{"formula": "polar Pca2₁ phase of Hf0.5Zr0.5O2 with 6.25 cat.% Sc and compensating vacancies on 1.56% of O sites", "case": "zero pressure, one Hf15Zr15Sc2O63 SQS", "xc": "r²SCAN+rVV10", "effective coordination number around Sc": 6.2, "mean Sc bond length [Å]": 2.137, "effective coordination number around Hf": 6.7, "mean Hf bond length [Å]": 2.129, "effective coordination number around Zr": 6.7, "mean Zr bond length [Å]": 2.142}